Computed values

formula & system & functional & remark & initial-state Zn 1s binding-energy shift (relative to its element's mean in the defect-free film) [eV] & initial-state Zn 1s binding-energy shift (relative to the same atom without the defect) [eV] \\
\hline
amorphous indium gallium zinc oxide with an atomic ratio of In:Ga:Zn = 4:2:3 & Zn atom (bonded to 4 O; to 5 O without the defect; 2.47 Å from the defect) at interstitial H (charge -1; as H on metal; nearest metals In at 1.8 Å, In at 2.1 Å, Zn at 2.5 Å, Ga at 2.5 Å and Zn at 3.2 Å) & r2SCAN & not checked against measurements; a learned potential made the glass; usually not the lowest form at this charge; without the cell's charged background, about 0.2 eV higher per unit of positive charge; with the core hole its sign may differ & 0.14 & 0.21 \\
amorphous ternary oxide containing gallium and zinc in a mole ratio of 2 to 1 & Zn atom (bonded to 5 O; 3.66 Å from the defect) at interstitial H (charge -1; as a hydroxyl; nearest metals Zn at 2.6 Å, Zn at 2.6 Å, Zn at 2.6 Å, Zn at 2.7 Å and Zn at 2.7 Å) & r2SCAN & not checked against measurements; a learned potential made the glass; metals trap two of the electrons, and in HSE06 such forms are almost never as stable as charge +1; includes a lasting rearrangement of the glass; without the cell's charged background, about 0.2 eV higher per unit of positive charge; with the core hole its sign may differ & -0.33 & 0.10 \\
a-InGaZnO$_4$ (low density, 5.24 g/cc) & Zn atom (bonded to 3 O and 1 H; to 4 O without the defect; 1.73 Å from the defect) at an O vacancy holding one H (charge +1; as H on metal; the missing O was bonded to 2 Ga and 1 Zn; nearest metals Ga at 1.7 Å, Zn at 1.8 Å, Ga at 2.8 Å, Zn at 3.4 Å and Ga at 3.7 Å) & r2SCAN & not checked against measurements; a learned potential made the glass; the structure isn't a minimum in HSE06; includes a lasting rearrangement of the glass; without the cell's charged background, about 0.2 eV higher per unit of positive charge; with the core hole its sign may differ & 1.06 & 0.86 \\
amorphous ternary oxide containing gallium and zinc in a mole ratio of 1 to 1 & Zn atom (bonded to 4 O; 3.74 Å from the defect) at interstitial H (charge -1; as H on metal; nearest metals Zn at 1.7 Å, Zn at 1.9 Å, Zn at 2.3 Å, Zn at 2.8 Å and Zn at 3.0 Å) & r2SCAN & not checked against measurements; a learned potential made the glass; usually not the lowest form at this charge; includes a lasting rearrangement of the glass; without the cell's charged background, about 0.2 eV higher per unit of positive charge; with the core hole its sign may differ & -0.24 & -0.05 \\